BBr2* on W(110) by rev-vdW-DF2 (remark: some starts fell apart, so it may be short-lived) => Bader net charge Q_ads -0.85 e, adsorbate-induced work function change, one adsorbate per 1.14 nm² -0.27 eV, top harmonic vibrational frequency of the adsorbed species 567 cm⁻¹
InGaZnO4 (P2/m), Mg on Zn's site next to interstitial O, Ga and Zn ordered in rows, charge +1, spin 1/2, about Cs symmetry, nucleus: In with 6 O at 2.08 to 2.24 Å, 2.23 Å from the atom with the most spin, mean of 2 alike by HSE06 hybrid DFT (remark: the isotropic part lacks core polarization) => A_iso(¹¹⁵In) -25.9 MHz, axial hyperfine parameter b for indium-115 (with A∥ = a + 2b) -0.75 MHz
aqueous-phase hydrolysis of the Si-C linkage by H3O⁺ in the Si(OSiH3)2(OH)-CH3 cluster representing a low-κ organosilicate dielectric, dissociative mechanism, 3 additional explicit waters, etchant concentration 1 mol/L by PBE0-D3(BJ)/SMD//B3LYP-D4 (remark: this method missed its lab check; in ωB97M-V/SMD it lies below a neighboring minimum, so is no barrier from that side; probably too high, as the hydronium must stay beside the bond) => Gibbs energy of the second transition state relative to the separated reactants (Si-C forms and H transfer, 25 °C) 181.1 kJ/mol
monoclinic HfO2 (P21/c), vacancy of O, charge +1, spin 1/2, on the O site with 3 Hf at a mean 2.08 Å, about C1 symmetry, nucleus: Hf with 6 O at 2.03 to 2.22 Å, with the most spin by HSE06 hybrid DFT => ∫(ρ↑ − ρ↓) dV over the atom's Voronoi cell 0.257 electrons, site-projected net spin of s character (PAW sphere) 0.004 electrons, integrated p spin density inside the atomic PAW sphere 0.008 electrons, Nd↑ − Nd↓ in the atom's PAW sphere 0.095 electrons
a-Al2O3 with an OH site density of 7.2 sites/nm², reaction [C6H13S]* + MoCl5 → Cl* + [C6H13S]MoCl4 at a full inhibitor layer of hexanethiol (bound by HexSH + OH* → C6H13S* + H2O; 4.5 per nm²), less one molecule per cell,, 1.11 nm² of surface per supercell by HSE06-D3(BJ)//r²SCAN+rVV10 (remark: not checked against measurements; one patch of a glass that a learned potential made; the separated products may be too high; the slab has a lower form) => ΔE, separated reactants → separated products -0.16 eV
Mo(110), with half a layer of O in threefold hollows (2×1), O atom (bonded to C and Hf; one of 2 alike) of intact adsorbed Hf(OMe)4, coverage 0.89 per nm² by RPBE ΔSCF on r²SCAN+rVV10 geometries (remark: its lab check passed, but had no case like this; the hole is probably overscreened in this small cell) => O 1s BE (vs. EF, one-point calibration to experiment) 531.37 eV
the gas-phase dissociation ZnMeBr → ZnMe + Br by PBE0-D3(BJ)//ωB97X-D3(BJ) (remark: not checked against measurements) => BDE at 0 K 4.09 eV
aqueous [HfCl2(OH)4]²⁻, octahedral, singlet by ωB97M-V/SMD//B3LYP-D4 with no outer waters => Hf partial atomic charge (IAO) 1.50 e, average Cl ligand charge (IAO) -0.66 e, average IAO charge per hydroxide ligand -0.55 e, highest IAO charge on any H atom 0.383 e
1,2,4-triazole adsorbed on hydroxylated monoclinic ZrO2(-111), with 4.5 bridging OH per nm², coverage 0.75 per nm², intact by rev-vdW-DF2//r²SCAN+rVV10 (remark: not checked against measurements) => adsorption energy (negative if bound) -1.31 eV
β-Si3N4(0001) with 6.0 OH and 6.0 NH per nm², reaction O-H* + Hf(OiPr)4 → O-Hf(OiPr)3* + iPrOH (Hf(OiPr)4 = tetraisopropoxohafnium), 1.50 nm² cell, gas at 10 Pa by transition-state theory on HSE06-D3(BJ)//r²SCAN+rVV10 (remark: not checked against measurements; the slab has a lower form) => Arrhenius activation energy for desorption of the gaseous product at 250 °C 0.70 eV, log10 of the first-order rate constant for desorption of the gaseous product in s⁻¹ at 250 °C 11.9
reaction B(NH2)(g) → B(g) + NH2(g) by PBE0-D3(BJ)//ωB97X-D3(BJ) (remark: not checked against measurements) => BDE at 0 K 5.54 eV
silicon (Si), Ga_{Si}-H_{i} pair, most favourable atomic arrangement for each defect charge by DD-r²SCAN => lowest principal value of the force dipole tensor at defect charge q = 0 (positive when it dilates the crystal) 5.9 eV, intermediate eigenvalue of the elastic dipole tensor in charge state 0 (positive for lattice expansion) 6.2 eV, maximum eigenvalue of the elastic dipole tensor Pij for q = 0 (positive = expansive) 9.0 eV
O atom loss from gaseous ReOBr to form ReBr by PBE0-D3(BJ)//ωB97X-D3(BJ) (remark: not checked against measurements; includes a large, rough spin-orbit shift; a ground state's spin is unsure) => BDE at 0 K 6.55 eV
non-crystalline In–Ga–Zn oxide with [In]:[Ga]:[Zn] = 4:1:1, O atom (bonded to 3 In and 1 Ga; 3.51 Å from the defect) at an O vacancy (charge +2; the missing O was bonded to 3 In and 1 Zn; nearest metals In at 2.3 Å, In at 2.4 Å, In at 2.4 Å, Zn at 2.7 Å and Ga at 3.6 Å) by HSE06 on r²SCAN geometries (remark: such values missed their lab check; a learned potential made the glass; includes a lasting rearrangement of the glass; the sign means little, as η is near 1) => C_Q (e²qQ/h) of ¹⁷O -2.16 MHz
germanium (Ge) (Fd-3m, #227), fully relaxed (110)[1-10] shear deformation by r2SCAN meta-GGA => relative change in shear-plane spacing at 1.4% shear strain 0.0 %, relative change in shear-plane spacing at 3.5% shear strain 0.0 %, relative change in shear-plane spacing at 7% shear strain -0.2 %, relative change in shear-plane spacing at 10.5% shear strain -0.4 %, relative change in shear-plane spacing at 14% shear strain -0.8 %, relative change in shear-plane spacing at 17.5% shear strain -1.3 %
gas-phase oxidative addition Rh(C2H4)(acac) + CH3CH2I → Rh(C2H4)(C2H5)(acac)I, acac: acetylacetonate by transition-state theory with Eckart tunneling on ωB97M-V//ωB97X-D3(BJ) (remark: this method missed its lab check on rates; overstated, as the saddle lies below the reactants; may be far slower at low pressure; backside and radical paths weren't searched) => log10 of the per-collision reaction probability at 100 °C in the high-pressure limit -3.9, log10 of the per-collision reaction probability at 200 °C in the high-pressure limit -4.4, log10 of the per-collision reaction probability at 300 °C in the high-pressure limit -4.7, log10 of the per-collision reaction probability at 400 °C in the high-pressure limit -4.9